{"compound": "AsFeTi", "space_group": "P-62m", "method": "GGA-PBEsol", "formation energy per atom [eV per atom]": -0.8}
{"compound": "Ca2O5Ti2", "space_group": "P4/mmm", "method": "r²SCAN", "K_0 [GPa]": 156}
{"compound": "LaSeTeTl", "space_group": "R3m", "method": "BLYP", "remark": "doubtful", "electron band mass [m_e]": 1.19}
{"compound": "La2O6PtZn", "space_group": "C2/m", "method": "r²SCAN", "directionally averaged hole effective mass (harmonic mean) [m_e]": 1.785}
{"compound": "Cr2FeGa", "space_group": "F-43m", "method": "GGA-PBEsol", "remark": "doubtful", "net spin moment [μB/atom]": 0.2}
{"compound": "Zr6C2N", "space_group": "P-31m", "method": "SevenNet-0 (machine-learned potential)", "remark": "doubtful: the cell is unstable against strain in DFT", "isotropic shear modulus μ (Hill approximation) [GPa]": 50.43, "Hill-averaged Young's modulus [GPa]": 135.4, "elastic stiffness coefficient c11 [GPa]": 237.9, "elastic stiffness coefficient c12 [GPa]": 96.96, "elastic stiffness coefficient c13 [GPa]": 104.3, "elastic stiffness coefficient c33 [GPa]": 202.9}
{"compound": "IrNi2Si4V2", "space_group": "P3m1", "method": "PET-OMat-S (machine-learned potential)", "isotropic shear modulus μ (Hill approximation) [GPa]": 44.30, "Hill-averaged Young's modulus [GPa]": 121.8, "elastic stiffness coefficient c11 [GPa]": 209.0, "elastic stiffness coefficient c12 [GPa]": 145.0, "elastic stiffness coefficient c13 [GPa]": 128.4, "elastic stiffness coefficient c33 [GPa]": 236.4}
{"compound": "Bi2CaS4", "space_group": "I422", "system": "cell parameters taken from CaIn2S4", "method": "PBEsol+D3(BJ)", "density of states N(E) averaged over approximately E_F ± 0.2 eV [states/eV per atom]": 0.082}
{"compound": "Ga2IrSc5", "space_group": "I4/mmm", "method": "GGA-PBEsol", "K_0 [GPa]": 95}
{"compound": "Co3Cr", "space_group": "Pmmn", "method": "r²SCAN", "remark": "doubtful; without LO-TO splitting", "ω_max(Γ) [cm⁻¹]": 289}
{"compound": "CaO6V2", "space_group": "C2/m", "system": "+1.2% (001) biaxial strain", "method": "r²SCAN", "longest center-to-vertex distance in the V coordination polyhedron [angstrom]": 1.970, "out-of-plane strain normal to (001) [%]": -0.960}
{"compound": "Ba2In9SrZn3", "space_group": "Fmm2", "method": "PET-MAD-S 1.6 (machine-learned potential)", "isotropic shear modulus μ (Hill approximation) [GPa]": 26.98, "Hill-averaged Young's modulus [GPa]": 67.23, "ν_VRH": 0.246, "polycrystalline longitudinal elastic wave velocity v_l [km/s]": 3.494, "S-wave velocity of the polycrystalline material [km/s]": 2.028, "θ_D from the mean sound velocity [K]": 223.7}
{"compound": "Hf2ZrSnO8", "space_group": "P-42m", "method": "GGA-PBEsol", "strong-absorption edge at α = 10 × 10⁴ cm⁻¹ [eV]": 4.281, "R(589 nm) [%]": 15.92, "real part of the complex refractive index at 589 nm": 2.328, "k at 589 nm": 0.000, "real part of the complex refractive index at 193 nm": 2.412, "k at 193 nm": 1.055}
{"compound": "Bi2Sn3Sb6", "space_group": "R3m", "system": "at 1 GPa", "method": "GGA-PBEsol", "density of states N(E) averaged over approximately E_F ± 0.4 eV [states/eV per atom]": 0.411}
{"compound": "SnMoS4", "space_group": "P2/m", "method": "r²SCAN+rVV10", "formation energy per atom [eV per atom]": -0.6}
{"compound": "Mo4Pt4Ru4TaW3", "space_group": "Immm", "system": "-1.5% (001) biaxial strain", "method": "HSE", "remark": "doubtful", "total energy per atom referenced to zero strain [meV per atom]": 12.56}